Simulation summary

## trigonal Ni3Co8Fe in #162, (10-10) facet, film thickness 7.4 Å
PBEsol results
computed band-gap energy: 0.00 eV

## orthorhombic Pd2Ta in #71, (100) facet, film thickness 4.3 Å
rev-vdW-DF2 results
computed band-gap energy: 0.00 eV